{"formula": "α-cristobalite SiO2(101) surface with 4.9 single silanol groups per nm²", "case": "band of the rock of CH3 bonded to Al (mixed with the motion of the slab's own bonds; 3 modes per cell) at the reacting site after the step O-SiMe3* + AlMe3 → O-AlMe2* + SiMe4 (earlier: SiMe3(NMe2) binds at O-H and loses NMe2 as HNMe2), 1.6 nm² cell", "xc": "r2SCAN+rVV10", "remark": "such values missed their lab check in r2SCAN+rVV10; the product may have lower forms; less sure, as it couples to atoms that were held", "ω_harm (intensity-weighted mean) [1/cm]": 617, "harmonic frequency ω of the deuterated analog (D for H) [1/cm]": 499}